First-principles data

[LDA] La4FeCuCo2Ge8 (Cm), -4.5% biaxial strain in the (001) plane: calculated band-gap energy = 0.00 eV
[GW (G₀W₀@r2SCAN)] Sn2BiNbO6 (tin bismuth niobium oxide) (R3), +4.5% uniaxial strain along [11-20], other dimensions held: calculated band-gap energy = 3.18 eV